Ba3OsN3 (P63/m) | DFT-r2SCAN | G-modulus: 29 GPa | Young's modulus E: 74 GPa
Rh5Ge3 (Pbam) | DFT-r2SCAN | G-modulus: 61 GPa | Young's modulus E: 165 GPa